- Th2Cu2In (space group Cmmm): DFT-PBEsol calculated electronic band gap 0.00 eV
- Zr4N (space group Cmce, #64), phosphorus interstitial: DFT-r2SCAN P binding energy (one added atom) 2.21 eV, partial atomic volume of a single added P atom 17.4 Å3, M_tot(host cell + one P atom) − M_tot(host cell) 0.00 Bohr magnetons